First-principles data

r²SCAN+rVV10 predicts that one HF molecule on free-standing nanoporous graphene (one C6 ring removed, 6 edge atoms each passivated by one H) (remark: r2SCAN+rVV10 missed its lab check on the few such cases measured) has a potential energy at the permeation saddle point relative to infinite gas–sheet separation of 0.65 eV, a ΔE_ads in the physisorption well (negative when bound) of -0.261 eV and an activation barrier Ea for the physisorbed species to penetrate the sheet of 0.91 eV.